Calculated properties

DFT (PBE) predicts that Sn3SiO8 [Immm] has a computed band-gap energy of 1.28 eV.